Computed values

Formula & Symmetry & Functional & Formation energy [eV/atom] \\
\hline
BeOs$_3$LaB & P6$_3$/mmc & DFT (r2SCAN) & -0.13 \\